The etch step I(g) → I (on its neighbour Ge), with the surface's Ge-Ge (the named bond) parted, which frees GeI3 (the first reaction of I• near the Ge-Ge back bond of (*Ge)GeI3) on Ge(111) with one H bonded to every outermost Ge atom (1.25 nm² cell) was studied in transition-state theory on r2SCAN+rVV10 (remark: this method missed its lab check on barriers; a barrierless path may exist; a lower path may exist; another bond may react more easily; semilocal DFT tends to lower or remove radicals' barriers; without the halogen atom's spin-orbit coupling), where its base-10 logarithm of the forward rate per unoccupied site in s⁻¹, from the gas at 1 Torr, 250 °C equals 2.3 and its base-10 logarithm of the forward rate per unoccupied site in s⁻¹, from the gas at 1 Torr, 600 °C equals 3.0.
Within transition-state theory on HSE06-D3(BJ)//r2SCAN+rVV10, the etch step (*N)2(*NH)Si(NH2) + HCl(g) → (*N)2(*NH)SiCl + NH3(g) (HCl replacing NH2) on amorphous Si3N4 with NH2 and NH surface densities of 4.3 and 4.3 nm⁻² (at the Si that starts bonded to N at 1.71, N at 1.71, N at 1.81 and N at 1.85 Å, whose 1.71 Å bond breaks, 1.16 nm² cell) (remark: r2SCAN+rVV10 missed its lab check on barriers; a higher saddle may lie on the way; its edge-sharing tetrahedra may be unusually reactive; one patch of a glass that a learned potential made; one site of one small amorphous model; the saddle covers only a later part of the step; the surface is metastable, as it has a lower form) is found to have a log10 of the forward rate per vacant site (s⁻¹) from the gas at a reactant partial pressure of 1 Torr and 600 °C of -1.3.
Within transition-state theory on HSE06-D3(BJ)//r2SCAN+rVV10 with a ωB97M-V cluster correction, the etch step (*O)SiF3 + H2O(g) → *OH + SiF3(OH)(g) (H2O breaking the last Si-O back bond; once the site has reacted with 2 HF) on low-cristobalite SiO2(101) with 4.9 NH2 per square nanometre (1.63 nm² cell) (remark: r2SCAN+rVV10 missed its lab check on barriers; the surface is metastable, as it has a lower form) is found to have a log10 of the forward rate per vacant site (s⁻¹) from the gas at a reactant partial pressure of 1 Torr and 25 °C of -11.9, a log10 of the forward rate per vacant site (s⁻¹) from the gas at a reactant partial pressure of 1 Torr and 250 °C of -6.3, a log10 of the forward rate per vacant site (s⁻¹) from the gas at a reactant partial pressure of 1 Torr and 600 °C of -3.3, a log base 10 of the per-second reaction rate constant of the adsorbed species at 25 °C of -8.1, a log base 10 of the per-second reaction rate constant of the adsorbed species at 250 °C of 0.9 and a log base 10 of the per-second reaction rate constant of the adsorbed species at 600 °C of 5.8.
Within transition-state theory on HSE06-D3(BJ)//r2SCAN+rVV10 with a ωB97M-V cluster correction, the etch step (*Si)(*SiH)Si(OH)2 + H2O(g) → (*Si)Si(OH)3 + *SiH2 (H2O breaking the Si-Si chain bond; once the site has reacted with 1 H2O) on hydrogen-terminated silicon (110) with one Si-H bond per top-layer atom (1.25 nm² cell) (remark: r2SCAN+rVV10 missed its lab check on barriers) is found to have a log10 of the forward rate per vacant site (s⁻¹) from the gas at a reactant partial pressure of 1 Torr and 25 °C of -20.0, a log10 of the forward rate per vacant site (s⁻¹) from the gas at a reactant partial pressure of 1 Torr and 250 °C of -10.6, a log10 of the forward rate per vacant site (s⁻¹) from the gas at a reactant partial pressure of 1 Torr and 600 °C of -5.5, a log base 10 of the per-second reaction rate constant of the adsorbed species at 25 °C of -16.2, a log base 10 of the per-second reaction rate constant of the adsorbed species at 250 °C of -4.2 and a log base 10 of the per-second reaction rate constant of the adsorbed species at 600 °C of 2.2.